DFT results

Calculations on Hf3ZrO8 (P1) with revTPSS (remark: doubtful: it includes the strain energy of another functional's geometry) yield a ΔH_mix relative to HfO2 (Pca21) and ZrO2 (Pca21) of 0.431 meV atom⁻¹. Calculations on ordered Hf0.5Zr0.5O2 (Pc) with HSE03 (remark: doubtful: it includes the strain energy of another functional's geometry) yield a ΔH_mix relative to HfO2 (Pca21) and ZrO2 (Pca21) of 0.416 meV atom⁻¹.